First-principles data

single rhodium adatom at the B-type step edge, with its triangular microfacet, on copper (111) / RPBE (remark: the same calculation in r2SCAN+rVV10 missed its lab check on barriers; the adatom is metastable, as it's lower once it enters or rearranges the surface) / terrace hopping barrier, upper terrace 0.062 eV / diffusion barrier for hopping along the lower step edge 0.379 eV / activation energy for hopping down over the step edge, starting at the upper edge 0.821 eV / EES (hopping), descent saddle relative to terrace saddle 0.684 eV / step-down diffusion barrier via atomic exchange, relative to the upper-edge site 0.015 eV / ES barrier for descent by exchange, E_saddle(step) − E_saddle(terrace) -0.121 eV
a single Ru adatom at a close-packed step of Rh(100) / RPBE (remark: the same calculation in r2SCAN+rVV10 missed its lab check on barriers; functionals disagree on its spin) / terrace hopping barrier, upper terrace 0.995 eV / diffusion barrier for hopping along the lower step edge 0.795 eV / activation energy for hopping down over the step edge, starting at the upper edge 1.288 eV / EES (hopping), descent saddle relative to terrace saddle 0.434 eV / step-down diffusion barrier via atomic exchange, relative to the upper-edge site 0.790 eV / ES barrier for descent by exchange, E_saddle(step) − E_saddle(terrace) -0.064 eV
single copper adatom at the B-type step edge, with its triangular microfacet, on aluminum (111) / RPBE (remark: the same calculation in r2SCAN+rVV10 missed its lab check on barriers) / terrace hopping barrier, upper terrace 0.043 eV / diffusion barrier for hopping along the lower step edge 0.395 eV / activation energy for hopping down over the step edge, starting at the upper edge 0.267 eV / EES (hopping), descent saddle relative to terrace saddle 0.182 eV / step-down diffusion barrier via atomic exchange, relative to the upper-edge site 0.029 eV / ES barrier for descent by exchange, E_saddle(step) − E_saddle(terrace) -0.056 eV
isolated Ru adatom at the B step of Ru(0001) (triangular microfacet) whose edge row has Ge in every third site / RPBE (remark: the same calculation in r2SCAN+rVV10 missed its lab check on barriers; the adatom is metastable, as it's lower once it enters or rearranges the surface; functionals disagree on its spin; the added element's arrangement is assumed) / terrace hopping barrier, upper terrace 0.785 eV / diffusion barrier for hopping along the lower step edge 0.648 eV / activation energy for hopping down over the step edge, starting at the upper edge 0.546 eV / EES (hopping), descent saddle relative to terrace saddle 0.187 eV / step-down diffusion barrier via atomic exchange, relative to the upper-edge site 0.092 eV / ES barrier for descent by exchange, E_saddle(step) − E_saddle(terrace) -0.267 eV